## BaTiSe3 (C2/m)
r2SCAN+rVV10 results
dNN(Ti–Se): 2.54 Å
dNN(Ba–Se): 3.29 Å

## Li2(OH)Cl (#62)
r²SCAN results
O 2p electron count per atom (filled states): 5.3
O 2p-band center vs. VBM (occupied states): -1.43 eV
H 1s electron count per atom (filled states): 0.3
H 1s-band center vs. VBM (occupied states): -4.16 eV
Cl 3p electron count per atom (filled states): 5.8
Cl 3p-band center vs. VBM (occupied states): -1.13 eV